Crystal & Case & Theory & Remark & avg. Sb Born effective charge (BEC, aa component) [e] & bb component of the Born effective charge tensor averaged over Sb sites [e] & Mean Born effective charge Z*cc of Sb [e] & avg. Sc Born effective charge (BEC, aa component) [e] & bb component of the Born effective charge tensor averaged over Sc sites [e] & Mean Born effective charge Z*cc of Sc [e] \\
\hline
anatase TiO2:Sc,Sb (4 Sc and 4 Sb at Ti sites, 8-formula-unit cell) & lowest arrangement found, stress-free, space group I-4m2, the ideal anatase cell's axes a ≤ b & PBEsol on r²SCAN+rVV10 geometries & not checked against measurements & 5.20 & 5.20 & 4.37 & 3.67 & 3.67 & 3.73 \\